Simulation summary

Calculations on a ThCuAsP(102) slab (P4/nmm) with r2SCAN yield a r2SCAN E_ads(NH3, molecular) of -1.05 eV.
With r2SCAN, we obtain for the (112) surface of HfCuGe2 (P4/nmm) a r2SCAN E_ads(NH3, molecular) of -1.40 eV.
With r2SCAN, we obtain for a HoCuP2(112) slab (P4/nmm) a r2SCAN E_ads(NH3, molecular) of -1.13 eV.
With r2SCAN, we obtain for a LaCuAsP(102) slab (P4/nmm) a r2SCAN E_ads(NH3, molecular) of -0.85 eV.